Computed values

Within r²SCAN+rVV10, hexagonal Lu2O2Se (lutetium oxyselenide) in No. 194 is found to have a rigidity modulus of 74 GPa and a Young's modulus (Y) of 186 GPa.

Within DFT (r2SCAN), monoclinic Be2Si5O12 in No. 5 is found to have a rigidity modulus of 56 GPa and a Young's modulus (Y) of 130 GPa.